DFT results

[PET-OMat-S (machine-learned potential)] ZrNiAl-type LaPdSn(10-10), 6.6 Å thick layer: surface energy = 0.90 J m⁻²